Simulation summary

compound	symmetry	system	functional	cell volume per atom [Å^3/atom]
AgInO₄Zn₂	I4̄2m	-	SCAN+rVV10	13.6
Co₃HfIn₃Zn₃Zr₂	Imm2	+1% (001) biaxial strain	PET-MAD-S 1.6 (machine-learned potential)	16.3